DFT results

Co (P6₃/mmc), interstitial P, FM order, most stable configuration, 8 Co around P, P from PH₃ decomposition with H₂ evolution | RPBE (remark: not checked against measurements) | dissolution energy neglecting zero-point vibrations 1.96 eV | heat of solution with zero-point correction 1.81 eV
bare GaAs (110) substrate, Al atom (bonded to 2 C and Cl, and to As of the surface) of intact adsorbed AlMe2Cl, surface concentration Γ = 0.74 nm⁻² | r²SCAN on r²SCAN+rVV10 geometries | Bader charge on Al in the ground state 2.24 e | Bader charge of Al with the core hole (hole charge included) 2.04 e | adsorbate Bader electron gain in the core-hole state (overstates charge transfer) 0.59
Ta (P4₂/mnm), diffusion of interstitial Mn | optB86b-vdW on r²SCAN geometries (remark: not checked against measurements; activation energies built on it missed their lab check) | migration energy along [001] 1.34 eV | activation energy for migration in three dimensions 1.35 eV
amorphous InGaZnO_x (In/Ga/Zn molar ratio 1/3/6), Ga atom (bonded to 4 O; 3.13 Å from the defect) at interstitial H (charge +1; as a hydroxyl; nearest metals Zn at 2.5 Å, Zn at 2.5 Å, Zn at 2.6 Å, Ga at 3.1 Å and In at 3.6 Å) | DFT (r2SCAN) (remark: not checked against measurements; a learned potential made the glass; includes a lasting rearrangement of the glass; without the cell's charged background, about 0.2 eV higher per unit of positive charge; with the core hole its sign may differ) | initial-state Ga 1s binding energy relative to the average for gallium in the defect-free film -0.14 eV | initial-state Ga 1s core-level shift (CLS) from the same atom's binding energy in the pristine structure 0.04 eV
polar orthorhombic (Pca21) Hf0.5Zr0.5O2 with Ga on 12.5% of the cation sites and compensating vacancies on 3.12% of the O sites, clamped to the polar phase's (001) plane at -2% biaxial strain, in its own lowest orientation, one quasi-random Hf14Zr14Ga4O62 cell | DFT (PBEsol) (remark: not checked against measurements) | smallest of the three pseudocubic lattice parameters 4.913 angstrom | intermediate pseudo-cubic cell parameter 5.139 angstrom | longest pseudocubic lattice parameter 5.264 angstrom
amorphous InGaZnO_x (In/Ga/Zn molar ratio 2/3/1), Zn atom (bonded to 4 O at 1.93 to 2.06 Å), defect-free, melt-quenched sample 8 | LAK on r²SCAN geometries (remark: such values missed their lab check; a learned potential made the glass) | ⁶⁷Zn quadrupole coupling constant (C_Q) 19.5 MHz
reaction Ni(dmap)2* → Ni(CH3N(CH3)CH2C(CH3)O)(dmap)* + H* on Al/Ni-terminated NiAl(110) precovered with 7.3 CH3 per nm², 1.64 nm² cell, dmap: 1-dimethylamino-2-propoxide | harmonic transition-state theory on rev-vdW-DF2 (remark: this method missed its lab check on clean surfaces' barriers; may be too fast, as any rise to the separated fragments isn't counted) | log10(k_1/s⁻¹), forward step, T = 200 °C 0.2 | log10(k_1/s⁻¹), forward step, T = 300 °C 2.4 | log10(k_1/s⁻¹), forward step, T = 400 °C 4.1 | log10 of the reactive sticking coefficient at 300 °C, neglecting site blocking by the layer -9.2
reaction Ni(acac)* → Ni* + acac* on Al-terminated Ni2Al3(10-11), acac: acetylacetonate | harmonic transition-state theory on RPBE//rev-vdW-DF2 (remark: the barrier may be too low, as DFT didn't follow the whole path; the barrier may be far too high, as the path may not begin at the reactant's lowest pose; an earlier saddle may be higher) | log10(k_1/s⁻¹), forward step, T = 200 °C 6.2 | log10(k_1/s⁻¹), forward step, T = 300 °C 7.5 | log10(k_1/s⁻¹), forward step, T = 400 °C 8.4 | 300 °C reverse rate constant per site at unit coverages, log10(k/s⁻¹) 8.8
Rh (Fm-3m), H_i-O_i defect pair, 108-site supercell, H–O distance 2.20 Å, no shared host neighbors, H coordinated by 3 Rh and O by 4 Rh | DFT (r2SCAN) (remark: not checked against measurements) | E_b (positive if bound) -0.087 eV
B diffusion along the Σ11 (332)[1-10] symmetric tilt grain boundary in bcc W | DFT (r2SCAN) (remark: this method missed its lab check) | B interstitial migration barrier along [1-10] 2.51 eV | B interstitial migration barrier along [11-3] 1.05 eV
wurtzite ZnO (P63mc), Ag on Zn's site next to a vacancy of Zn, charge 0, spin 1/2, about Cs symmetry | r²SCAN on HSE06 geometries | sum of Ag atomic spin populations 0.00 electrons | sum of O atomic spin populations 0.93 electrons | sum of Zn atomic spin populations 0.07 electrons
the reaction CH3CHCH2* → CH3CHCH* + H* on Ir(100) | rev-vdW-DF2 (remark: not checked against measurements) | reaction energy relative to isolated adsorbed species, without coadsorbate interactions -0.29 eV
zinc-blende Si₀.₅Ge₀.₅, Ga–Ga complex (Ga_{Si}–Ga_{Si}), an ordered alloy, charge -1, spin 1/2, about C2v symmetry, nucleus: Si with 4 Ge at 2.37 to 2.41 Å, 2.37 Å from the atom with the most spin, mean of 2 alike | PBEsol on HSE06 geometries (remark: the cell is far too small for this state) | atomic spin population (Voronoi partitioning) 0.007 electrons
4H-SiC(0001), with one OH on each top Si atom, band of the Si-O stretch of OH bonded to Si (the lower in wavenumber of 2 such; 8 modes per cell) at the reacting site before the step O-H* + MoO2Cl2 → O-MoO2Cl* + HCl, 1.0 nm² cell | DFT (PBEsol) (remark: not checked against measurements; an idealized termination; rough, from few k-points) | per-cell infrared absorption intensity summed over x and y in the surface plane 180 km/mol
ordered Hf₀.₅Zr₀.₅O₂ (Pc), Sr–C complex (Sr_{Hf}–C_{O}), chemically ordered alloy, most stable configuration at every charge state | DFT (r2SCAN) (remark: not checked against measurements) | P_min (q = 0), lowest principal value of the elastic dipole tensor P_ij (P > 0 for expansion) 16.1 eV | intermediate eigenvalue of the elastic dipole tensor in charge state 0 (positive for lattice expansion) 23.8 eV | maximum eigenvalue of the elastic dipole tensor P_ij for q = 0 (positive = expansive) 36.2 eV
Q³ α-cristobalite SiO₂(101) surface (4.9 SiOH nm⁻²), band of the rock of CH3 bonded to N (mixed with the antisymmetric N-C stretch of CH3 bonded to N; the 3rd highest in wavenumber of 3 such; 6 modes per cell) at the reacting site after the step Mg-O-H* + Hf(NMe2)4 → Mg-O-Hf(NMe2)3* + HNMe2 (earlier: MgCp2 binds at O-H and loses Cp as CpH, then H2O replaces the grafted group's Cp with OH, releasing CpH), 1.6 nm² supercell | r²SCAN+rVV10 (remark: the product may have lower forms) | contrib. of named motion to band 80 %